Calculated properties

An F atom (bonded to Al of the surface; accepting 2 H bonds from O) of reacted HF (split into F (on Al) and H (on O)) on OH-terminated α-Al₂O₃(1-102) with terminal and bridging OH densities of 4.1 and 4.1 nm⁻², respectively (coverage 0.82 per nm²) was studied in r²SCAN ΔSCF on r²SCAN+rVV10 geometries (remark: its lab check passed, but had no case like this; other products may be lower), where its core-level F 1s binding energy (from the vacuum level of the adsorbate-free surface, calibrated to one measured line) equals 689.87 eV.

An F atom (bonded to Si of the surface) of reacted ClF3 (split into ClF (with no bond to the surface), CH3F (with CH3 from the slab, with no bond to the surface) and F (on Si)) on (111)-oriented silicon with its outermost atoms capped 1:1 by CH₃ (coverage 0.87 per nm²) was studied in r²SCAN ΔSCF on r²SCAN+rVV10 geometries (remark: other products may be lower), where its core-level F 1s binding energy (from the vacuum level of the adsorbate-free surface, calibrated to one measured line) equals 689.58 eV.

An F atom (bonded to C, and to Ti of the surface; one of 2 alike) of intact adsorbed CF2 on clean (100) surface of TiN (coverage 0.86 per nm²) was studied in r²SCAN ΔSCF on r²SCAN+rVV10 geometries (remark: its lab check passed, but had no case like this), where its core-level F 1s binding energy (from the Fermi level, calibrated to one measured line) equals 686.44 eV.

Within r²SCAN ΔSCF on r²SCAN+rVV10 geometries, a surface F atom (bonded to 2 Hf; 1.4 Å below the adsorbate-free surface's top heavy atom) beside intact adsorbed Ta(NMe2)5 on fluorinated monoclinic HfO₂(-111) surface (18.3 F/nm²) (coverage 0.76 per nm²) (remark: its lab check passed, but had no case like this; the surface is metastable, as it has a lower form; a bond of the surface opens) is found to have a core-level F 1s binding energy (from the vacuum level of the adsorbate-free surface, calibrated to one measured line) of 693.10 eV.

An F atom (bonded to Ge of the surface; F-surface Ge 1.74 Å) of reacted ClF3 (split into ClF (with no bond to the surface) and 2 × F (on Ge)) on Ge(100)-(2×1), with one OH and one H on each dimer, and every OH on the same side of the row (coverage 0.78 per nm²) was studied in r²SCAN ΔSCF on r²SCAN+rVV10 geometries (remark: other products may be lower), where its core-level F 1s binding energy (from the vacuum level of the adsorbate-free surface, calibrated to one measured line) equals 688.83 eV.

Within r²SCAN ΔSCF on r²SCAN+rVV10 geometries, an F atom (bonded to C; one of 2 alike) of intact adsorbed CF3 on Ir(111) surface with a 1/4 ML (2×2) oxygen overlayer in fcc hollow sites (coverage 0.98 per nm²) (remark: its lab check passed, but had no case like this; a bond of the surface opens) is found to have a core-level F 1s binding energy (from the Fermi level, calibrated to one measured line) of 686.73 eV.

Within PBEsol ΔSCF on r²SCAN+rVV10 geometries, a surface F atom (bonded to Si, and to Hf of the adsorbate; level with the adsorbate-free surface's top heavy atom) beside intact adsorbed HfCl4 on β-Si₃N₄(0001) surface with 6.0 F and 6.0 NH per nm² (coverage 0.67 per nm²) (remark: its lab check passed, but had no case like this) is found to have a core-level F 1s binding energy (from the vacuum level of the adsorbate-free surface, calibrated to one measured line) of 692.35 eV.

Within PBEsol ΔSCF on r²SCAN+rVV10 geometries, an F atom (in F5W; bonded to W; F-W 1.89 Å; one of 4 alike) of the adsorbed product of the step WF6 → WF5* + F* on pristine Pd(111) (coverage 0.95 per nm²) (remark: its lab check passed, but had no case like this; the product may have lower forms) is found to have a core-level F 1s binding energy (from the Fermi level, calibrated to one measured line) of 683.68 eV.

Within r²SCAN ΔSCF on r²SCAN+rVV10 geometries, an F atom (bonded to Si; one of 2 alike) of intact adsorbed SiF4 on anatase TiO₂(001) hydroxylated to 4.7 terminal OH groups/nm² (coverage 0.78 per nm²) (remark: its lab check passed, but had no case like this; the real surface's full reconstruction is left out) is found to have a core-level F 1s binding energy (from the vacuum level of the adsorbate-free surface, calibrated to one measured line) of 692.12 eV.

An F atom (in F4S, which has no bond to the surface; bonded to S; accepting an H bond from O; one of 2 alike) of reacted SF6 (split into F4S (with no bond to the surface) and 2 × F (on Si)) on Si₀.₅Ge₀.₅(100) with all dimers as OH–Si–Ge–H, alternating in orientation along the row (coverage 0.82 per nm²) was studied in r²SCAN ΔSCF on r²SCAN+rVV10 geometries (remark: its lab check passed, but had no case like this; one random arrangement of the alloy; other products may be lower; less sure, as electrons probably drifted into a level that the hole pulls down), where its core-level F 1s binding energy (from the vacuum level of the adsorbate-free surface, calibrated to one measured line) equals 690.01 eV.

Within HSE06 ΔSCF on r²SCAN+rVV10 geometries, an F atom (in F5Mo; bonded to Mo; one of 2 alike) of reacted MoF6 (split into F5MoO (with O from the slab, on In) and F (on In)) on clean bixbyite In₂O₃(111) surface (coverage 0.56 per nm²) (remark: its lab check passed, but had no case like this; other products may be lower; less sure, as electrons probably drifted into a level that the hole pulls down) is found to have a core-level F 1s binding energy (from the vacuum level of the adsorbate-free surface, calibrated to one measured line) of 691.23 eV.

Within PBEsol ΔSCF on r²SCAN+rVV10 geometries, an F atom (bonded to Mo; one of 3 alike) of intact adsorbed MoF6 on fluorinated hexagonal (wurtzite) ZnO(10-10) with a surface F density of 11.9 nm⁻² (coverage 0.75 per nm²) (remark: its lab check passed, but had no case like this; the surface is metastable, as it has a lower form; partly dissociated, with a bond stretched by over 18%; at best metastable, as a reacted form is lower; a bond of the surface opens; less sure, as electrons probably drifted into a level that the hole pulls down) is found to have a core-level F 1s binding energy (from the vacuum level of the adsorbate-free surface, calibrated to one measured line) of 691.47 eV.